First-principles data

USn3 (space group Pm-3m) by HSE06 hybrid DFT (remark: not the ground state; doubtful) → net spin moment 0.6 μ_B/atom